DFT results

compound  symmetry  system  method  remark  γ_surf [J/m2]
Zr4N  P2/m  (100) slab  r²SCAN  -  1.90
orthorhombic dicalcium silicide  -  (001) slab  r²SCAN  -  0.74
AgHg2AlTe4  I-42m  (102) surface  r²SCAN  -  0.25
Ca2Ge3O8  C2/m  (110) slab  r²SCAN  -  0.98
CaCd2O3  Cmcm  (001) surface  r²SCAN  -  0.64
C36 MgNi2  P63/mmc  (0001) slab  r²SCAN+rVV10  -  2.10
calcium thiogallate  Fddd  (001) slab  r²SCAN  -  0.48
CsYCdSe3  Cmcm  (011) slab  r²SCAN+rVV10  -  0.49
Tl3AsSe4  Pnma  (010) slab  r²SCAN  -  0.13
Ba3Au4Sn4  Immm  (112) surface  PBEsol  perhaps lowered by a distortion  0.65
ErZn2  Imma  (121) slab  r²SCAN  -  1.26
Nb5Ga3  I4/mcm  (411) slab  PBEsol  -  2.39
ZnSc2O4  Fd-3m  (311) surface  r²SCAN  -  1.46
Ta2Be3Zn  P63/mmc  (10-11) surface  r²SCAN+rVV10  -  3.04
α-strontium pyrovanadate  -  (001) slab  r²SCAN  -  0.48
Li2SrMg2  R-3m  (0001) slab  r²SCAN  -  0.51
BaBi2Nb2O9  I4/mmm  (310) surface  r²SCAN  -  0.85
C15 ZrFe2  Fd-3m  (100) surface  r²SCAN  -  2.50
Hf5VSi4  P4/m  (210) slab  r²SCAN  -  2.31
Co2Si3  P63/mmc  (0001) surface, no spin  r²SCAN  -  1.86
ZrFe3Si2  P6/mmm  (10-10) slab  r²SCAN  -  2.38
Li4MgAu  P3m1  (10-12) slab  r²SCAN  -  0.57
BaSb2B2O7  R32  (10-14) slab  r²SCAN  -  0.45
AuTl8  I4/mmm  (301) surface  r²SCAN  -  0.30